{"compound": "Tm6WO12", "space_group": "R-3, #148", "method": "r²SCAN+rVV10", "remark": "4f moments left out", "net magnetic moment μ [μB/atom]": 0.00}
{"compound": "Tl2CdGeSe4", "space_group": "I-42m", "method": "r²SCAN+rVV10", "net magnetic moment μ [μB/atom]": 0.00}
{"compound": "Pd3Tl2Se2", "space_group": "R-3m, #166", "method": "r2SCAN meta-GGA", "net magnetic moment μ [μB/atom]": 0.00}
{"compound": "Ga9As8N", "space_group": "P1, #1", "method": "HSE06 hybrid DFT", "net magnetic moment μ [μB/atom]": 0.00}
{"compound": "La5Nb2O12", "space_group": "C2/m", "method": "r2SCAN meta-GGA", "net magnetic moment μ [μB/atom]": 0.00}
{"compound": "Sc2OsPt", "space_group": "Fm-3m, #225", "method": "r2SCAN meta-GGA", "net magnetic moment μ [μB/atom]": 0.00}
{"compound": "UCoAl4", "space_group": "P-62m, #189", "method": "r2SCAN meta-GGA", "net magnetic moment μ [μB/atom]": 0.00}
{"compound": "YNbN2", "space_group": "P6_3/mmc, #194", "method": "r²SCANh", "net magnetic moment μ [μB/atom]": 0.00}
{"compound": "Ti3Zn2O", "space_group": "P4_132, #213", "method": "DFT (PBEsol)", "net magnetic moment μ [μB/atom]": 0.00}
{"compound": "Sr3WN4", "space_group": "C2/c, #15", "method": "r²SCAN+rVV10", "net magnetic moment μ [μB/atom]": 0.00}
{"compound": "Ba2NdV3O11", "space_group": "P21/c", "method": "HSE06 hybrid DFT", "remark": "4f moments left out", "net magnetic moment μ [μB/atom]": 0.00}
{"compound": "MnO2", "space_group": "Fd-3m, #227", "method": "r2SCAN meta-GGA", "net magnetic moment μ [μB/atom]": 0.00}
{"compound": "ZnP2", "space_group": "P4_12_12, #92", "method": "r2SCAN meta-GGA", "net magnetic moment μ [μB/atom]": 0.00}
{"compound": "BiInS2", "space_group": "P-1, #2", "method": "r2SCAN meta-GGA", "net magnetic moment μ [μB/atom]": 0.00}
{"compound": "Sr4Cu2O7", "space_group": "P21/c", "method": "r²SCAN+U", "net magnetic moment μ [μB/atom]": 0.00}
{"compound": "Eu2Y", "space_group": "P63/mmc", "method": "r²SCAN+rVV10", "net magnetic moment μ [μB/atom]": 0.19}